DFT results

With HSE06 ΔSCF on r²SCAN geometries, we obtain for a nearest-neighbor $\mathrm{V_{Y}}$–$\mathrm{H_{i}}$ pair in bixbyite O$_{3}$Y$_{2}$ (charge -2, on the Y site with 6 O at 2.25 to 2.33 Å, atom: Y with 6 O at 2.15 to 2.39 Å, 3.4 Å from the defect) (remark: such values missed their lab check, which had only other elements) an Y 3d core-level shift relative to the same site in the perfect crystal of -0.93 eV and an Y 3d binding energy minus its site-averaged value in the defect-free lattice of -0.85 eV.